Simulation summary

Molybdenum on the silicon site in 3C-SiC (F-43m) (in the q = +2 charge state) was studied in r2SCAN + T-matrix (remark: not checked against measurements; the defect's scattering is probably a little low; a charged defect's resonance can depend on the cell's size), where its lowest phonon scattering resonance frequency (sharp or broad) from phase-shift analysis equals 5.7 THz.

Within HSE06 (partly with r2SCAN force constants) + T-matrix, phosphorus on the nitrogen site in AlN (charge-neutral) (remark: not checked against measurements) is found to have a lowest phonon scattering resonance frequency (sharp or broad) from phase-shift analysis of 5.4 THz.

Bromine on the oxygen site in α-Al<sub>2</sub>O<sub>3</sub> (in the q = +1 charge state) was studied in HSE06 (partly with r2SCAN force constants) + T-matrix (remark: not checked against measurements; the defect's scattering is probably a little low; a charged defect's resonance can depend on the cell's size), where its lowest phonon scattering resonance frequency (sharp or broad) from phase-shift analysis equals 4.0 THz.

Within PBEsol (partly with r2SCAN force constants) + T-matrix, interstitial Li in zinc-blende InAs (F-43m) (charge +1) (remark: not checked against measurements; the defect's scattering is probably a little low; a charged defect's resonance can depend on the cell's size; the host's gap nearly or wholly closes in this functional) is found to have a lowest phonon scattering resonance frequency (sharp or broad) from phase-shift analysis of 2.2 THz.